Simulation summary

[HSE06-D3(BJ)//r2SCAN+rVV10] hydrogen-terminated silicon (111) with one Si-H bond per top-layer atom, etch step (*Si)3SiH + F(g) → (*Si)3Si• + HF(g) (F• taking H), 1.15 nm² surface cell (remark: its k-points omit Γ, so the gap may be too wide): calculated HOMO–LUMO gap of the thin slab before the step, including surface states = 1.85 eV, HOMO level of the slab before the etch step (E_vac = 0) = -5.27 eV, energy of the lowest unoccupied state of the initial slab, referenced to vacuum = -3.42 eV, calculated thin-slab band gap including surface states after the reaction step and removal of any gaseous product = 1.50 eV, highest occupied energy level of the slab relative to vacuum after the reaction step and removal of any gaseous product = -5.30 eV, E_LUMO − E_vac of the slab (after the step, any gaseous product desorbed) = -3.80 eV
[r2SCAN+rVV10] amorphous SiO₂ with a surface OH density of 4.1 nm⁻², etch step (*O)3SiF + Cl2(g) → (*O)2SiClF + *OCl (Cl2 breaking the Si-O back bond), at the Si atom initially bonded to one F (1.58 Å) and three O (1.60, 1.61, 1.63 Å), 1.63 Å bond cleaved, 1.45 nm² surface cell (remark: one patch of a glass that a learned potential made; one site of one small amorphous model; the reference surface relaxed to a lower form; the surface is metastable, as it has a lower form): calculated HOMO–LUMO gap of the thin slab before the step, including surface states = 6.22 eV, calculated thin-slab energy gap with the products still on the surface, taking surface states into account = 3.98 eV